We ran r²SCAN+rVV10 on tetragonal (P42/nmc) Hf0.5Zr0.5O2 co-doped with 3.12 at.% Ca and 3.12 at.% W (cation basis) (0 GPa, Hf15Zr15CaWO64 quasirandom supercell, single configuration) and found that its ECN(W) is 4.2, its average length of bonds to W is 1.830 angstrom, its ECN(O) is 3.2 and its average length of bonds to O is 2.128 angstrom.
When antipolar orthorhombic (Pbca) Hf0.5Zr0.5O2 with La on 12.5% of the cation sites and W on 6.25% of the cation sites (stress-free, one quasi-random Hf13Zr13La4W2O64 cell) is calculated with r²SCAN+rVV10, the ECN(W) is 5.8, the average length of bonds to W is 1.944 angstrom, the ECN(O) is 3.2 and the average length of bonds to O is 2.132 angstrom.